First-principles data

1. amorphous Al2O3 with 7.2 OH per nm², surface O atom (bonded to 3 Al; accepting an H bond from O; 3.0 Å below the adsorbate-free surface's top heavy atom) beside intact adsorbed SiF4, coverage 0.90 per nm²: r2SCAN+rVV10 (remark: one small patch, and a learned potential made the glass; the surface is metastable, as it has a lower form; a bond of the surface opens) shortest O–Al bond length 1.77 Å, longest O–Al bond length 1.89 Å, r(H···A) as hydrogen-bond acceptor from O–H 1.68 Å
2. a-Si3N4 with an areal density of 4.3 per nm² for NH2 and 4.3 per nm² for NH, pyridine adsorbed, 1.16 nm² surface unit cell, gas-phase pressure of 10 Pa: transition-state theory on HSE06-D3(BJ)//r2SCAN+rVV10 (remark: not checked against measurements; one patch of a glass that a learned potential made; the slab has a lower form) log10 of the fractional coverage of physisorbed or chemisorbed intact molecules in equilibrium with the gas at 250 °C, not counting reactions -6.8
3. TaBr2 adsorbed on Si-terminated TaSi2(10-12): r2SCAN+rVV10//rev-vdW-DF2 (remark: the same calculation in rev-vdW-DF2 missed its lab check) formation energy referenced to solid Ta and gas-phase HBr and H2 -3.36 eV
4. amorphous TiO2 with 4.1 OH per 100 Å² of surface, reaction aniline → aniline* (which only swaps a proton with the surface), 1.46 nm² supercell: optB88-vdW//r2SCAN+rVV10 (remark: not checked against measurements; one patch of a glass that a learned potential made; other bonds change too; the step only swaps a proton, and leaves the molecule whole) ΔE_rxn (separated reactants → adsorbed products) -1.20 eV
5. a-InGaZnO4 functionalized with OH at 6.9 groups/nm², surface Ga atom (bonded to 5 O; 1.4 Å below the adsorbate-free surface's top heavy atom) beside intact adsorbed Si2Cl6, coverage = 0.86/nm2: r2SCAN ΔSCF on r2SCAN+rVV10 geometries (remark: its lab check passed, but had no case like this; one small patch, and a learned potential made the glass; the surface is metastable, as it has a lower form; its calibration, in a metal, may not carry over; at best metastable, as a reacted form is lower; a bond of the surface opens) Ga 2p3/2 core ionization energy (relative to the vacuum level of the surface with no adsorbate, calibrated using one experimental peak) 1121.53 eV
6. P21/c Hf0.5Zr0.5O2 with 3.12% of the cations replaced by Gd and 3.12% by Ta, fully relaxed, single Hf15Zr15GdTaO64 SQS: HSE (remark: not checked against measurements; 4f levels left out) computed E_g (counting any defect levels) 5.22 eV
7. gaseous C4H5F2 (SMILES FC1(F)[CH]CC1): ωB97M-V//ωB97X-D3(BJ) (remark: not checked against measurements) AIE (cation rearranges) 7.05 eV
8. isolated Na⁰–Na⁰ atom pair, lowest-energy state found, separate α and β spatial orbitals: scalar-relativistic r2SCAN ⟨S^2⟩ at 0.1 Å separation 2.26, ⟨S^2⟩ at 0.125 Å separation 2.00, ⟨S^2⟩ at 0.15 Å separation 2.01, ⟨S^2⟩ at 0.2 Å separation 2.01, ⟨S^2⟩ at 0.25 Å separation 2.02, ⟨S^2⟩ at 0.3 Å separation 2.03
9. rock salt AlN with In on 8.33% of the cation sites, stress-free, one quasi-random Al44In4N48 cell: r²SCAN (remark: not checked against measurements) lattice parameter a 4.105 Å
10. SiF4/Si(100) adsorption system, bare p(2×2) substrate with buckled dimers, coverage 0.85 per nm², reacted: split into SiF3 (on Si) and F (on Si), 1 Si-F bond opened: HSE06-D3//r2SCAN+rVV10 (remark: the same calculation in r2SCAN+rVV10 missed its lab check; other products may be lower) reactive adsorption energy E_ads vs. gas-phase adsorbate (more negative = stronger binding) -1.85 eV
11. a single Co adatom on one layer of pseudomorphic Mo on Ta(110): transition-state theory on RPBE with r2SCAN+rVV10's prefactor (remark: not checked against measurements; the added element's arrangement is assumed) surface-diffusion hop rate per path, lowest-barrier direction, 25 °C 65000 s⁻¹, surface-diffusion hop rate per path, lowest-barrier direction, 100 °C 2e+06 s⁻¹, surface-diffusion hop rate per path, lowest-barrier direction, 250 °C 9.8e+07 s⁻¹, surface-diffusion hop rate per path, lowest-barrier direction, 400 °C 8.5e+08 s⁻¹
12. the reaction AlHBr2* → AlBr2* + H* on Al-terminated Al3Ti(110): optB88-vdW//rev-vdW-DF2 (remark: this method puts whole depositions too far uphill) ΔE of reaction with adsorbates at infinite separation 0.05 eV
13. monoclinic (P21/c) HfO2 with Ti on 18.8% of the cation sites, stress-free, one quasi-random Hf26Ti6O64 cell: r2SCAN+rVV10 mean Bader net atomic charge on titanium 2.35 e, mean Bader net atomic charge on hafnium 2.72 e, mean Bader net atomic charge on oxygen -1.32 e
14. acetylacetonate adsorbed on Ir(211), 1.82 nm² cell, acac: acetylacetonate: optB88-vdW//rev-vdW-DF2 (remark: not checked against measurements; lies above a mixture of thinner and denser layers in rev-vdW-DF2) integral formation energy per adsorbate at 3.3 nm⁻² coverage, vs. CH4(g), H2O(g) and H2(g) 3.99 eV
15. SiO2 (amorphous, surface OH: 4.1 nm⁻²), band of the antisymmetric deformation of CH3 bonded to C (mixed with the scissor of CH2 bonded to C and N; 4 modes per cell) at the reacting site after the step O-H* + O-Hf(NEtMe)3* → (O)2Hf(NEtMe)2* + HNEtMe (earlier: Hf(NEtMe)4 binds at O-H and loses NEtMe as HNEtMe), cell area 1.5 nm²: rev-vdW-DF2 (remark: such values missed their lab check in r2SCAN+rVV10; one small patch, and a learned potential made the glass; the product may have lower forms) intensity-weighted average harmonic wavenumber 1441 cm^-1
16. amorphous In-Ga-Zn oxide (In:Ga:Zn = 2:1:1), O atom (bonded to 1 In and 2 Ga at 1.85 to 2.14 Å), defect-free, quenched sample 6: LAK on r2SCAN geometries (remark: such values missed their lab check; a learned potential made the glass) ¹⁷O quadrupole coupling C_Q (eQV_zz/h) 4.61 MHz
17. zinc-blende-type AlN alloyed with Mg and Ti at cation fractions of 25% and 25%, respectively, fully relaxed, single Al24Mg12Ti12N48 SQS: HSE06 on r2SCAN+rVV10 geometries (remark: this method missed its lab check) computed E_g (counting any defect levels) 2.17 eV
18. pristine TiN(100), surface Ti atom (bonded to 5 N, and to 2 C of the adsorbate; 0.3 Å above the adsorbate-free surface's top heavy atom) beside intact adsorbed tricarbonyl(2,3-dimethylbutadiene)ruthenium, coverage = 0.86/nm2: PBEsol ΔSCF on r2SCAN+rVV10 geometries (remark: its lab check passed, but had no case like this) Ti 2p3/2 core-level shift with respect to the substrate line 0.12 eV
19. Ni lattice-matched in-plane to an V(100) substrate: GGA-PBEsol (remark: the same calculation in r2SCAN+rVV10 missed its lab check on wetting) energy per atom to add ML 1, referenced to strain-free bulk metal (negative if wetting) -0.47 eV, layer 2 addition energy per atom, relative to the equilibrium bulk metal 0.05 eV, layer 3 addition energy per atom, relative to the equilibrium bulk metal 0.20 eV, surface energy change Δγ at 1 ML, with the film metal referenced to its bulk -0.87 J/m², −E_ads per atom for the first monolayer, relative to free atoms (positive = bound) 5.93 eV, overlayer-to-subsurface energy difference per atom, E_sub − E_surf, for the first ML capped by one substrate layer 0.58 eV
20. diamond-cubic Ge (Fd-3m), N on Ge's site, net spin 0 μB at charge +1 and 1 μB at charge 0: DD-r2SCAN + one-dimensional multiphonon theory with HSE06 coupling (remark: other routes probably dominate; depends on where the coupling is taken; such values missed their lab check badly, and real capture can be far faster) direct multiphonon hole capture cross-section at 300 K, charge state 0 2.4e-22 cm²
21. zinc-blende GeSi, substitutional rhenium impurity at the germanium site (Re_Ge), ordered approximant, net defect charge -1 e, 1×10²⁶ defects/m³, e-ph scattering omitted: r2SCAN + T-matrix and Boltzmann transport (remark: this method missed its lab check on dopants that give free carriers; the real, disordered material conducts heat much less well) decrease in the lattice contribution to the thermal conductivity at 300 K 62 %, thermal resistivity increment ΔW (300 K) 13 m K/kW
22. a-In–Ga–Zn–O with cation ratio In:Ga:Zn = 5:1:3, O atom (bonded to 1 Ga and 2 Zn; 3.34 Å from the defect) at an O vacancy (charge +2; the missing O was bonded to 1 In, 1 Ga and 2 Zn; nearest metals Zn at 2.0 Å, Zn at 2.3 Å, In at 2.6 Å, Ga at 2.9 Å and Ga at 3.2 Å): LAK on r2SCAN geometries (remark: such values missed their lab check; a learned potential made the glass; includes a lasting rearrangement of the glass) ¹⁷O quadrupole coupling C_Q (eQV_zz/h) 3.38 MHz
23. the gas-phase dissociative ionization e⁻ + Fe(dmbd) → Fe + dmbd⁺ + 2 e⁻, dmbd: 2,3-dimethylbutadiene: PBE0-D3(BJ)//ωB97X-D3(BJ) (remark: not checked against measurements) thermodynamic energy threshold E_thr at 0 K 9.35 eV
24. GaAs (space group F-43m) doped with 8.1×10²⁰ cm⁻³ Ge occupying 3.7% of the Ga sublattice, neutral dopants on a regular lattice, r2SCAN cell of the dopant-free crystal, SOC off: HSE06 on r2SCAN geometries (remark: not checked against measurements; the conduction band edge is ill-defined) ΔE_C on doping, lowest sublevel of the split edge -0.456 eV, CB-edge spectral weight in the lowest split level 43 %, conduction band edge shift ΔE_c on doping (second-lowest split level) 0.119 eV, spectral weight carried by the second-lowest level arising from the conduction-band-edge splitting 56 %